According to GGA-PBEsol, the (11-20) face of HfZrN (hafnium zirconium nitride) (space group P3m1) (film thickness 8.1 Å) has a D(E) averaged from about 0.2 eV below to about 0.2 eV above E_F of 0.711 states/eV per atom.

At the LDA level, Mo replacing Al (MoAl) in Rh2O3(II)-type Al₂O₃ (12.5% Mo doping) (remark: doubtful: differences from other cells or methods may come from unequal k-meshes, smearings or other settings) shows a highest spin moment of any atom of 1.503 Bohr magnetons.

According to HSE, Ge replacing Sb (GeSb) in ZrSbSe (space group C2/m) (substitution level 1/10) has a substitutional energy of 0.38 eV.

According to GGA-PBEsol, the (001) face of inverse perovskite Sr₃GeO (space group Pnma) (film thickness 3.5 Å) has an electron affinity of 2.54 eV.

At the MACE-MPA-0 (machine-learned potential) level, neutral antisite Al on the In sublattice (AlIn) (site 1 of 2) in InGa₂AlP₄ (indium gallium aluminum phosphide) (space group Amm2) (vs. pure elements, 32 atoms/cell) shows a formation enthalpy of -0.88 eV.

According to GGA-PBEsol, a neutral Zn-site vacancy (VZn) (site 2 of 4) in ordered Mg₀.₁₂₅Zn₀.₈₇₅O (space group C2) (32-atom supercell) (remark: doubtful: the moment doesn't fit the electron count, so bands are partly filled on this k-mesh) has a theoretical widest band gap in the vicinity of the Fermi level of 1.132 eV and a theoretical E_LUMO − E_HOMO of 0.000 eV.

At the r²SCAN level, the (100) face of ordered Ga₀.₈Al₀.₂As (space group I-4) (film thickness 13.5 Å) shows an ionization potential of 4.70 eV.

According to r²SCAN, HfTiRh6In4 (space group Amm2) has a heat of formation of -0.70 eV atom⁻¹.

At the r²SCAN level, Ga replacing Zn (GaZn) (site 2 of 4) in Mg₃AuZn₈ intermetallic (space group R3m) (3.12% Ga doping) shows a D(E) averaged from about 0.4 eV below to about 0.4 eV above E_F of 0.249 states/eV per atom.

According to BEEF-vdW, ZrTiPt₂Si₂ (zirconium titanium platinum silicide) (space group R3m) has a theoretical energy band gap of 1.08 eV.

At the LDA level, Al replacing Ga (AlGa) in Sc₂ZnGa intermetallic (space group P4/mmm) (substitution level 1/8) shows a D(E) averaged from about 0.4 eV below to about 0.4 eV above E_F of 0.678 states/eV per atom.

According to GGA-PBEsol, the (010) surface of Pt6Cu5Al (space group Cmmm) (5.9 Å film) has a D(E) averaged from about 0.2 eV below to about 0.2 eV above E_F of 0.712 states/eV per atom.

At the r²SCAN level, Nb₆MoSn intermetallic (space group Pm-3) shows a D(E) averaged from about 0.4 eV below to about 0.4 eV above E_F of 0.698 states/eV per atom.

According to HSE, the (11-20) face of NiAgCu₂Al₆ intermetallic (space group P3m1) (film thickness 4.1 Å) (remark: doubtful: it includes the strain energy of another functional's geometry) has a surface energy γ of 1.13 J m-2.

According to GGA-PBEsol, P substituting for S (site 2 of 3) in a sheet of Sn2S3Te (1 in 18) has a substitutional energy of 1.35 eV.

According to r²SCAN, YAuO (yttrium gold oxide) (space group P4/nmm) has a unit-cell parameter a of 3.852 Å, a unit-cell edge length c of 7.204 Å, a ρ of 9.377 g cm⁻³, an average nearest-neighbour interatomic distance of 2.472 Å and a closest atom–atom distance of 2.223 Å.